DFT results

Task: estimate the r2SCAN+rVV10 result for Sr₃Ge₂P₄ (P2₁/c, #14).
Answer: CBM effective mass 0.71 mₑ

Task: estimate the r2SCAN+rVV10 result for Na₂TeCl₆ (R3̄, #148).
Answer: CBM effective mass 4.40 mₑ

Task: estimate the r2SCAN+rVV10 result for C₁₁H₁₂N₄O (P1̄, #2).
Answer: CBM effective mass 19.00 mₑ

Task: estimate the r2SCAN result for Fr₂TeO₂F₄ (C2/m, #12).
Answer: CBM effective mass 0.69 mₑ

Task: estimate the r2SCAN+U result for VMoF₆ (R3̄, #148).
Answer: CBM effective mass 16.00 mₑ

Task: estimate the r2SCAN+rVV10 result for Cs₂MnTe₂ (Ibam, #72).
Answer: CBM effective mass 1.10 mₑ

Task: estimate the r2SCAN result for Ag₂TaSbO₆ (Fm3̄m, #225).
Answer: CBM effective mass 0.34 mₑ

Task: estimate the r2SCAN result for ScNpZrO₆ (P4₂nm, #102).
Answer: CBM effective mass 4.80 mₑ

Task: estimate the r2SCAN+rVV10 result for Ca5GeBi2 (Pnma).
Answer: CBM effective mass 0.74 mₑ

Task: estimate the r2SCAN+U result for Ca5Cr3O13 (P1).
Answer: CBM effective mass 36.00 mₑ

Q: What does r2SCAN+rVV10 give for C₁₂H₁₉BiCl₂N₂ (P1̄, #2)?
A: The CBM effective mass is 4.20 mₑ.

Q: What does r2SCAN give for Cu₂HfTeSeS (C2/m, #12)?
A: The CBM effective mass is 0.82 mₑ.